Calculated properties

formula, space group, theory, resistivity times mean free path along worst axis [×10⁻¹⁶ Ω m²], spin polarisation of current [%]
Ti6WFe5, "Immm, #71", r²SCAN, 12.0, -17